Simulation summary

an isolated system of one neutral lutetium atom and one neutral mercury atom (lowest electronic state found) was studied in scalar-relativistic r²SCAN, where its energy difference ΔE between the second-lowest and lowest electronic configurations found at a separation of 1 Å equals 0.05 eV, its energy difference ΔE between the second-lowest and lowest electronic configurations found at a separation of 1.1 Å equals 0.33 eV, its energy difference ΔE between the second-lowest and lowest electronic configurations found at a separation of 1.2 Å equals 0.52 eV, its energy difference ΔE between the second-lowest and lowest electronic configurations found at a separation of 1.3 Å equals 0.74 eV, its energy difference ΔE between the second-lowest and lowest electronic configurations found at a separation of 1.4 Å equals 0.93 eV and its energy difference ΔE between the second-lowest and lowest electronic configurations found at a separation of 1.5 Å equals 0.53 eV.